Calculated properties

VHf2SeS5 (Cm), at 3 GPa
functional: r2SCAN+rVV10
total magnetic moment per atom: 0.12 μB/atom

RuCo7 (Pmmm)
functional: GAM
total magnetic moment per atom: 1.68 μB/atom

Ta2Nb2CrN5 (P-6m2)
functional: DFT-r2SCAN
total magnetic moment per atom: 0.10 μB/atom

Ca2RhZnO6 (C2/m), at 10 GPa
functional: MGGAC
total magnetic moment per atom: 0.30 μB/atom

In2NiCo2 (#160)
functional: DFT-r2SCAN
total magnetic moment per atom: 0.73 μB/atom

TiNi (#157), at 4 GPa
functional: DFT-r2SCAN
total magnetic moment per atom: 0.19 μB/atom

OsNa2Cl6 (#148), -1.5% biaxial strain in the (0001) plane
functional: DFT-HSE06
total magnetic moment per atom: 0.22 μB/atom

VNiO4 (#13), at 6 GPa
functional: DFT-PBEsol
total magnetic moment per atom: 0.14 μB/atom

Fe2CuInSe4 (#121)
functional: OFR2
total magnetic moment per atom: 0.00 μB/atom

Fe4ReTi (#216), on the lattice of TiMnFe4
functional: DFT-r2SCAN
total magnetic moment per atom: 1.73 μB/atom

PdIr3Ce2Si4 (#115), at 7.5 GPa
functional: DFT-PBEsol
total magnetic moment per atom: 0.03 μB/atom

AlCr2ScO6 (#146)
functional: DFT-PBEsol
total magnetic moment per atom: 0.60 μB/atom